When a (100)-oriented surface of tetragonal AuY5Se4 (I4/m) (film thickness 4.5 Å) is calculated with r2SCAN meta-GGA (remark: doubtful), the average DOS within approximately ±0.2 eV of the Fermi level is 0.686 states/eV per atom.

When a neutral Te vacancy (Vac(Te)) (next to 1 Cr, 1 Sn and 2 V) in rhombohedral SnCrV3Te8 (R3m) (periodic cell with 26 atoms) is calculated with PBEsol+DMFT, the long-time d-shell moment in the paramagnet (maximum over sites) is 3.749 μB and the largest instantaneous d-shell magnetic moment is 3.916 μB.

When a (100)-oriented surface of tetragonal Cu3Ir (P4/nmm) (film thickness 8.0 Å) is calculated with DFT (PBEsol), the calculated band gap Eg is 0.00 eV.

When a substitutional Se impurity at the O site (SeO) (site 3 of 5) in orthorhombic TiBaO3 (C222_1) (1/18 substitution) is calculated with DFT-LDA, the calculated largest gap near EF is 0.842 eV and the calculated E_LUMO − E_HOMO is 0.842 eV. Experimentally, undoped TiBaO3 (tetragonal, P4mm) has a band gap of 3.3 eV.